At the HSE06 level, a regular Si atom (as a self-trapping site) near the interface of amorphous SiO2 on amorphous InGaZnO4 (model 2) (5.5 Å into the amorphous SiO2 from interface 1, at a site bonded to 4 O) (remark: one site in one model) shows a net spin moment of the cell at charge 0 of 0.00 μB.
At the HSE06 level, O-deficient site (V_O) with added H close to the a-ZrO2/a-Al2O3 interface (within non-crystalline ZrO2, 0.6 Å from interface no. 1) (remark: one site in one model; the passivant doesn't stay bonded at the defect; its depth differs with its charge) shows a net spin moment of the cell at charge +3 of 0.00 μB, a nearest-neighbour distance of the H atom (H–O), q = +3 of 0.967 Å and an IAO atomic charge of H for the defect in charge state +3 of 0.36 e.
At the HSE06 level, the Si_2Ge≡Ge• dangling bond with added Cl, near the SiO2/relaxed Si0.75Ge0.25(001) interface (in the Si0.75Ge0.25, 0.9 Å away from interface 1) (remark: one site in one model) shows a net spin moment of the cell at charge 0 of 0.00 μB, a nearest-neighbour distance of the Cl atom (Cl–Ge), q = 0 of 2.176 Å and an IAO atomic charge of Cl for the defect in charge state 0 of -0.27 e.
According to HSE06, O interstitial near the interfaces of Hf0.5Zr0.5O2 on SiO2 on Si(001) (interface 1: SiO2/top Si(001) face, depth into amorphous SiO2: 0.9 Å, bonded neighbors: 2 Si (charge +1), 2 Si (charge -2)) (remark: one site in one model; its rebonding leaves an atom further out short of a bond; the defect moves or rebonds away from this site) has a net spin moment of the cell at charge +1 of 1 μB, a nearest-neighbour distance of the O atom (O–Si), q = +1 of 1.626 Å, an IAO atomic charge of O for the defect in charge state +1 of -0.91 e and a largest atomic Hirshfeld spin population, on Si, charge state +1 of 0.33 μB.
At the HSE06 level, interstitial O near the Al2O3/Al0.25Ga0.75N(0001) interface (3.8 Å into a-Al2O3 from interface 1, Ga-face Al0.25Ga0.75N(0001)/a-Al2O3, bonded to 2 Al + 1 O for q = 0, to 3 Al for q = -2) (remark: one site in one model) shows a net spin moment of the cell at charge -1 of 1 μB, a nearest-neighbour distance of the O atom (O–Al), q = -1 of 1.845 Å, an IAO atomic charge of O for the defect in charge state -1 of -0.71 e and a largest atomic Hirshfeld spin population, on O, charge state -1 of 0.48 μB.
At the HSE06 level, P substituting for the Si of a Si dangling bond with three N back-bonds near the interface of Si3N4 on the polar faces of Al0.25Ga0.75N (Si3N4/Al0.25Ga0.75N interface #2 (N-polar, (000-1)), 5.1 Å on the amorphous Si3N4 side) (remark: one site in one model) shows a net spin moment of the cell at charge -2 of 0.00 μB, a nearest-neighbour distance of the P atom (P–N), q = -2 of 1.735 Å and an IAO atomic charge of P for the defect in charge state -2 of 0.36 e.
According to HSE06, C on Ga's site with added H near the interface of Al2O3 on cation-terminated In0.5Ga0.5As(001) (2.9 Å from interface 1 into the In0.5Ga0.5As, whose upper (001) face is cation-terminated and abuts Al2O3) (remark: one site in one model) has a net spin moment of the cell at charge -1 of 1 μB and a largest atomic Hirshfeld spin population, on As, charge state -1 of 0.21 μB.
At the HSE06 level, indium substituting for hafnium near the interface of amorphous HfO2 on amorphous In3GaZn2O8 (layer: amorphous HfO2, distance from interface 2: 5.6 Å, bonded atoms: 6 O) (remark: one site in one model) shows a net spin moment of the cell at charge -1 of 0.00 μB, a nearest-neighbour distance of the In atom (In–O), q = -1 of 2.035 Å and an IAO atomic charge of In for the defect in charge state -1 of 1.19 e.